DFT results

[PET-MAD-S 1.6 (machine-learned potential)] hexagonal C1 In1 Nb1 Ta1 [P-6m2, no. 187]: G_VRH = 70.32 GPa, Young's modulus (Voigt–Reuss–Hill average) = 178.4 GPa, elastic constant C11 = 205.8 GPa, elastic constant C12 = 75.88 GPa, elastic constant C13 = 90.33 GPa, elastic constant C33 = 236.3 GPa
[PET-OMat-S (machine-learned potential)] orthorhombic Ca2 Ge3 Mn4 Pb1 [Amm2, no. 38]: G_VRH = 32.30 GPa, Young's modulus (Voigt–Reuss–Hill average) = 79.51 GPa, Poisson's ratio from the Hill-averaged bulk and shear moduli = 0.231, polycrystalline longitudinal sound velocity = 3.820 km s⁻¹, aggregate shear-wave velocity VS = 2.260 km s⁻¹, ΘD (elastic) = 279.2 K